* tetragonal Cu₂GeLaSi (I4mm, No. 107): DFT (r2SCAN) unit cell dimension a 4.180 Å, lattice parameter c 10.04 Å, D_calc 6.942 g/cm³, ⟨dNN⟩ 2.580 Å
* monoclinic AsCo₂S₂Sb (P2₁, No. 4): DFT (r2SCAN) average volume per atom 15.5 Å^3/atom